Calculated properties

a mean-field microkinetic model on RPBE//rev-vdW-DF2 (worse than guessing on published processes) gives CoSi₂ thermal ALD (Co(acac)3 → SiH₃CH₃) on Co/Si-terminated CoSi₂(110) (doses: 10 Pa for 2 s then 100 Pa for 10 s, with 5 s purges, acac: acetylacetonate) (remark: this model missed its lab check; the model has no sink for the precursor's carbon, so any that stays limits growth; no growth of CoSi2, with solid C favoured; that may be false, as this functional puts deposition too far uphill) a net per-cycle Co growth at 200 °C of 0.00 atoms/nm², a net per-cycle Si growth at 200 °C of 0.00 atoms/nm², a net per-cycle Co growth at 300 °C of 0.00 atoms/nm², a net per-cycle Si growth at 300 °C of 0.00 atoms/nm², a net per-cycle Co growth at 400 °C of 0.00 atoms/nm² and a net per-cycle Si growth at 400 °C of 0.00 atoms/nm².